Computed values

Crystal, Space group, Theory, Bulk elastic modulus [GPa]
B4Nb5Ru10Ti, P4/m, r²SCAN, 284